Computed values

| Compound | System | Theory | Remark | Result |
|---|---|---|---|---|
| V_O + H near the interface of a-Al2O3 on a-SiO2 | 0.6 Å into the a-Al2O3 from interface 1 | r2SCAN | one site in one model; this method missed its lab check | Si-H bond length, charge state +1 1.469 Å; harmonic ν(Si-H) at charge state +1 2301 cm-1; anharmonic Si-H stretch wavenumber, charge state +1 2241 cm-1; harmonic Si–²H stretching frequency, charge state +1 1656 cm-1; ν_anh(Si-D), charge +1 1624 cm-1 |
| regular Si-Si bond with added 2 H near the interface of SiO2 on Si(001) | 0.2 Å into the a-SiO2 from interface 2 | r2SCAN | one site in one model; this method missed its lab check | Si-H bond length, charge state 0 1.452 Å; harmonic ν(Si-H) at charge state 0 2437 cm-1; anharmonic Si-H stretch wavenumber, charge state 0 2388 cm-1; harmonic Si–²H stretching frequency, charge state 0 1754 cm-1; ν_anh(Si-D), charge 0 1728 cm-1 |